Computed values

tetragonal NiV (P4/nmm, No. 129), neutral nickel vacancy defect (Va_Ni), cell size N_atoms = 32 by r²SCAN => DOS near EF (about ±0.4 eV) 0.893 states/eV per atom
monoclinic TiZrTe4 (P2/m, No. 10), neutral interstitial nitrogen (N_i), cell size N_atoms = 48 by mBEEF => DOS near EF (about ±0.4 eV) 0.306 states/eV per atom
rhombohedral Mg17Ba2 (R-3m, No. 166), barium-site calcium (Ca_Ba), substituted fraction x = 1/4 by GGA-PBEsol => DOS near EF (about ±0.4 eV) 0.513 states/eV per atom
rhombohedral Rh3IrMg4 (R-3m, No. 166), magnesium-site aluminum (Al_Mg) (next to 3 Ir and 5 Rh), substituted fraction x = 1/16 by HSE => DOS near EF (about ±0.4 eV) 0.355 states/eV per atom
VCrIr6 (P-6m2) by r²SCAN+rVV10 => DOS near EF (about ±0.4 eV) 0.608 states/eV per atom
hcp Ru, substitutional manganese impurity (Mn_Ru), substituted fraction x = 1/36 by N12 => DOS near EF (about ±0.4 eV) 0.843 states/eV per atom
monoclinic PbSnGa2Pt2Ba2Ge2 (C2, No. 5) by r²SCAN => DOS near EF (about ±0.4 eV) 0.357 states/eV per atom, VRH shear modulus G 35.48 GPa, E_VRH 90.91 GPa, mixing energy relative to BaPtGaSnGe and BaPtGaPbGe in the Aem2 structure 2.631 meV atom⁻¹, Poisson's ratio (Voigt–Reuss–Hill average) 0.281, longitudinal sound speed in the polycrystalline material 3.629 km s⁻¹
orthorhombic GaAu3Sr2 (Pmm2, No. 25), gallium-site zinc (Zn_Ga), substituted fraction x = 1/4 by GGA-PBEsol => DOS near EF (about ±0.4 eV) 0.509 states/eV per atom
Si5C3 (P3m1), neutral Li interstitial, 32-atom cell by HSE => DOS near EF (about ±0.4 eV) 0.097 states/eV per atom
tetragonal Hf2Ge (I4/mcm, No. 140), germanium-site vanadium, substituted fraction x = 1/8 by rev-vdW-DF2 => DOS near EF (about ±0.4 eV) 0.726 states/eV per atom
cubic V12Ge3As (Fm-3, No. 202) by rMS-RPBEl => DOS near EF (about ±0.4 eV) 1.137 states/eV per atom
L12 Pd3V, palladium-site tin (Sn_Pd), substituted fraction x = 1/24 by r²SCAN (remark: not the ground state; doubtful) => DOS near EF (about ±0.4 eV) 0.715 states/eV per atom, spin polarisation in the vicinity of the Fermi level 65.80 %, total spin moment ms of the cell 14.52 Bohr magnetons
ScMnFe2C (P4/mmm), B substituting for C, 1 in 8 by r²SCAN => DOS near EF (about ±0.4 eV) 0.717 states/eV per atom, spin polarisation in the vicinity of the Fermi level -36.83 %, total spin moment ms of the cell 36.67 Bohr magnetons, largest single-site spin moment (m_max) 3.229 Bohr magnetons
cubic IrRhMnSi (F-43m, No. 216) by r²SCAN => DOS near EF (about ±0.4 eV) 0.260 states/eV per atom, spin polarisation in the vicinity of the Fermi level 63.28 %, largest single-site spin moment (m_max) 3.867 Bohr magnetons
orthorhombic Co2BaS3 (Cmcm, No. 63), sulfur-site nitrogen (N_S) (4-fold site), substituted fraction x = 1/12 by GGA-PBEsol => DOS near EF (about ±0.4 eV) 0.749 states/eV per atom, spin polarisation in the vicinity of the Fermi level 6.80 %, total spin moment ms of the cell 6.775 Bohr magnetons, largest single-site spin moment (m_max) 0.783 Bohr magnetons
tetragonal In2Ru (P4/mmm, No. 123), neutral indium self-interstitial (In_i), cell size N_atoms = 24 by GGA-PBEsol => DOS near EF (about ±0.4 eV) 0.544 states/eV per atom
cubic Pt7Sc (Fm-3m, No. 225), neutral scandium vacancy defect (v_Sc), cell size N_atoms = 32 by HISS => DOS near EF (about ±0.4 eV) 0.742 states/eV per atom
A15 SnV3 by OFR2 => DOS near EF (about ±0.4 eV) 1.325 states/eV per atom
tetragonal Ni2SrSi2 (I4/mmm, No. 139) by MS1 => DOS near EF (about ±0.4 eV) 0.571 states/eV per atom
tetragonal RuTaBaAs2 (I-4m2, No. 119), arsenic-site aluminum (Al_As), substituted fraction x = 1/10 by GGA-PBEsol => DOS near EF (about ±0.4 eV) 0.481 states/eV per atom
tetragonal GaZnMn2 (P4/mmm, No. 123), neutral gallium antisite on the manganese site (Ga_Mn), cell size N_atoms = 32 by GGA-PBEsol => DOS near EF (about ±0.4 eV) 0.548 states/eV per atom, spin polarisation in the vicinity of the Fermi level -27.34 %, largest single-site spin moment (m_max) 2.616 Bohr magnetons
hexagonal PuH3 (P6_3/mmc, No. 194), plutonium-site hafnium (Hf_Pu), substituted fraction x = 1/6 by PBEsol+SOC => DOS near EF (about ±0.4 eV) 0.969 states/eV per atom, total spin moment ms of the cell 22.96 Bohr magnetons, largest single-site spin moment (m_max) 4.519 Bohr magnetons, largest single-atom μ_orb (magnitude) 2.599 Bohr magnetons
orthorhombic Fe4ScLuC4 (F222, No. 22) by GGA-PBEsol => DOS near EF (about ±0.4 eV) 0.585 states/eV per atom
tetragonal VBaO2H (P4/mmm, No. 123), neutral oxygen self-interstitial (O_i), cell size N_atoms = 30 by r²SCAN+D3(BJ)-ATM => DOS near EF (about ±0.4 eV) 0.253 states/eV per atom, spin polarisation in the vicinity of the Fermi level 99.96 %, total spin moment ms of the cell 12 Bohr magnetons, largest single-site spin moment (m_max) 1.572 Bohr magnetons
tetragonal NiMoSrP2 (I-4m2, No. 119), neutral phosphorus vacancy defect (v_P), cell size N_atoms = 25 by HISS => DOS near EF (about ±0.4 eV) 0.372 states/eV per atom
tetragonal GaHfS (P4/nmm, No. 129) by GGA-PBEsol => DOS near EF (about ±0.4 eV) 0.365 states/eV per atom
orthorhombic Cu3Ba2O5 (Cmmm, No. 65), neutral oxygen vacancy defect (v_O) (site 3 of 3), cell size N_atoms = 50 by rMS-RPBEl => DOS near EF (about ±0.4 eV) 0.250 states/eV per atom
tetragonal InAg2Y5 (I4/mcm, No. 140) by HSE => DOS near EF (about ±0.4 eV) 0.916 states/eV per atom
tetragonal Ga3AgBa (I4mm, No. 107), neutral barium vacancy defect (v_Ba), cell size N_atoms = 25 by r²SCAN+D4+SOC => DOS near EF (about ±0.4 eV) 0.416 states/eV per atom
tetragonal PdAg2ScIn2 (I4/mmm, No. 139) by OFR2 => DOS near EF (about ±0.4 eV) 0.301 states/eV per atom
Mn2Ir2Co2GaSi (P-4m2), Al substituting for Ga, 1 in 4 by r²SCAN => DOS near EF (about ±0.4 eV) 0.381 states/eV per atom, spin polarisation in the vicinity of the Fermi level 57.99 %, total spin moment ms of the cell 36.47 Bohr magnetons, largest single-site spin moment (m_max) 3.501 Bohr magnetons
trigonal Pt4HfSe10 (P-3m1, No. 164), neutral hafnium antisite on the platinum site (Hf_Pt) (site 1 of 2), cell size N_atoms = 45 by r²SCAN+D3(BJ) => DOS near EF (about ±0.4 eV) 0.188 states/eV per atom